Simulation summary

- amorphous InGaZnO_x (In/Ga/Zn molar ratio 1/1/2), O atom (bonded to 2 In and 2 Zn; 3.76 Å from the defect) at an O vacancy holding two H (charge +2; as one H on metal and a hydroxyl; the missing O was bonded to 1 In, 1 Ga and 2 Zn; nearest metals In at 2.0 Å, Zn at 2.2 Å, Zn at 2.4 Å, Ga at 2.6 Å and Zn at 3.5 Å): DFT-r2SCAN (remark: such values missed their lab check; a learned potential made the glass; includes a lasting rearrangement of the glass) quadrupole coupling C_Q of ¹⁷O 1.93 MHz, field-gradient asymmetry η 0.89
- low-density a-InGaZnO$_4$ model with ρ = 5.53 g·cm⁻³, Ga atom (bonded to 5 O at 1.83 to 1.98 Å), pristine, quenched model 5: DFT-r2SCAN (remark: such values missed their lab check; a learned potential made the glass) quadrupole coupling C_Q of ⁷¹Ga -7.0 MHz, field-gradient asymmetry η 0.44
- Br⁻ + PtBr$_2$⁺ ion-pair channel of gas-phase PtBr$_3$ under electron impact: PBE0-D3(BJ)//ωB97X-D3(BJ) (remark: not checked against measurements; a ground state's spin is unsure) thermochemical threshold energy at 0 K 8.39 eV
- MoS$_2$ (P6$_3$/mmc), 2H structure, tensile strain applied along [2$\bar{1}$$\bar{1}$0], other strain components free to relax: r²SCAN+rVV10 distance between the Mo-S neighbours that the load stretches most (at 0% tensile strain) 2.404 Å, distance between the Mo-S neighbours that the load stretches most (at 1% tensile strain) 2.409 Å, distance between the Mo-S neighbours that the load stretches most (at 2.5% tensile strain) 2.418 Å, distance between the Mo-S neighbours that the load stretches most (at 5% tensile strain) 2.433 Å, distance between the Mo-S neighbours that the load stretches most (at 7.5% tensile strain) 2.448 Å, distance between the Mo-S neighbours that the load stretches most (at 10% tensile strain) 2.463 Å
- hydroxylated m-HfO$_2$($\bar{1}$11), OH_t = 2.3 nm⁻² and OH_br = 2.3 nm⁻² (t = terminal, br = bridging), reaction O-Hf(NEtMe)3* + H2O → O-Hf(NEtMe)2(OH)* + HNEtMe (co-reactant's ligand exchange; following O-H* + Hf(NEtMe)4 → O-Hf(NEtMe)3* + HNEtMe; the grafted Hf is bonded to two O of the surface), 1.31 nm² simulation cell: r²SCAN+rVV10 zero-point correction to the activation barrier (from the adsorbed state) -0.09 eV, zero-point correction to the transition-state energy (relative to the separated reactants) 0.03 eV, zero-point correction to the adsorption energy before reaction 0.12 eV, zero-point correction to the reaction energy (from the separated reactants to the separated products) 0.08 eV
- Nb$_5$Ga$_{13}$ (Cmmm), r2SCAN-optimized geometry with lattice parameters c < a < b: DFT-r2SCAN ballistic conductance per area (across the (111) plane) 0.290 ×10¹⁵ S/m²
- gaseous Ta(NtBu)F, name: (tert-butylimido)fluorotantalum: binary-encounter-Bethe (BEB) theory on Hartree-Fock orbitals with an ωB97M-V threshold (remark: not checked against measurements; Hartree-Fock's electronic state may differ from DFT's; spin-contaminated) total electron-impact ionization cross section at 8 eV 0.216 Å², total electron-impact ionization cross section at 10 eV 0.883 Å², total electron-impact ionization cross section at 12 eV 1.75 Å², total electron-impact ionization cross section at 15 eV 3.42 Å², total electron-impact ionization cross section at 20 eV 7.18 Å², total electron-impact ionization cross section at 30 eV 12.7 Å²
- HF-induced Si–C bond scission in Si(OSiH$_3$)$_3$–CH$_3$ (low-k OSG cluster model) in water, 3 additional explicit water molecules, 1 M etchant, direct pathway without adduct formation: ωB97M-V/SMD//B3LYP-D4 (remark: this method missed its lab check) Gibbs energy barrier at 25 °C (largest rise from the reactants or any minimum reached first) 174.9 kJ/mol, log10 of the Eyring rate per bond in s⁻¹ (25 °C, 1 mol/L of etchant) -17.8, log10 of the second-order Eyring rate constant per bond in L mol⁻¹ s⁻¹ (25 °C, dilute limit) -17.8
- MoHO$_2$Cl/Mo(110) adsorption system: rev-vdW-DF2 shortest bond from adsorbate Mo to surface Mo 2.47 Å, shortest bond from adsorbate H to surface Mo 1.97 Å, shortest bond from adsorbate O to surface Mo 2.10 Å, Mo-Cl bond length within the adsorbate 2.30 Å, Mo-H bond length within the adsorbate 1.93 Å, longest Mo-O bond length within the adsorbate 2.22 Å
- α-PbO2-type SnO2, stress-free, space group Pbcn: HSE06 on r²SCAN+rVV10 geometries (remark: not checked against measurements; the α-PbO2-type cell's phonons weren't tested) computed band gap 3.20 eV
- Si(CH$_3$)(OH)$_2$–OH + HF$_2$⁻(aq) (Si–O cleavage, low-k SiCOH cluster model), 3 additional explicit H₂O, etchant at 1 mol L⁻¹, alternative pathway (associative) rather than the lowest found: ωB97M-V/SMD//B3LYP-D4 (remark: this method missed its lab check) Gibbs energy barrier at 25 °C (largest rise from the reactants or any minimum reached first) 64.0 kJ/mol
- the reaction SiCl2I* → SiClI* + Cl* on Si-terminated tetragonal WSi2(112): optB88-vdW//rev-vdW-DF2 (remark: the same calculation in rev-vdW-DF2 missed its lab check; the saddle has no imaginary mode on a rigid slab) activation barrier from the adsorbed reactant 0.21 eV
- Cl-doped Σ3 (112)[1$\bar{1}$0] symmetric tilt grain boundary of fcc Ir, solute concentration at the boundary of 1 atom/0.72 nm²: DFT-PBEsol (remark: only its sign in r2SCAN was checked against measurements) Rice-Wang change in the work of separation per solute atom (negative if embrittling) (solute at its most stable site on either fracture surface) -5.16 eV
- surface-bound CH$_3$C(CH$_2$)NH$_2$ on silicon-terminated NiSi$_2$(111): rev-vdW-DF2 zero-point energy change on adsorption 0.05 eV, net Bader charge on the adsorbate 0.03 e, work function change on adsorption (one adsorbate per 1.15 nm²) -1.25 eV, highest harmonic wavenumber of the adsorbate 3500 cm-1
- 3C-SiC (F-43m), Ga on C's site, charge +2, 3 unpaired electrons: DFT-PBEsol (remark: its small supercell probably lowers the symmetry; from a small supercell, whose images affect the defect strongly) distance from Ga to Si (the 4 nearest Si) 2.25 Å, stretching force constant between Ga and Si (the 4 nearest Si) 10.8 eV/Å²
- an O vacancy in amorphous In-Ga-Zn oxide (In:Ga:Zn = 1:1:4), 156-atom sample no. 5: HISS (remark: a learned potential made the glass; not checked against measurements; the highest saddle's energy is only estimated; corrected for the glass's own relaxation) long-range migration barrier from the deepest site (charge +2) 1.56 eV